adsorbate-free Cu(111), reaction SiH4 → SiH3* + H* (dissociative adsorption), A = 0.88 nm² per surface cell by r2SCAN+rVV10 => ΔE_ZPE of the intrinsic activation barrier (adsorbed state → TS) -0.04 eV, zero-point energy correction to the transition-state energy relative to the separated reactants -0.07 eV, ΔE_ZPE of adsorption, prior to reaction -0.03 eV, ZPE(product) − ZPE(separated reactants) -0.03 eV
reaction BF3(NH3)(g) → BF2(NH3)(g) + F(g) by r2SCAN-D4//ωB97X-D3(BJ) (remark: not checked against measurements) => BDE at 0 K 7.18 eV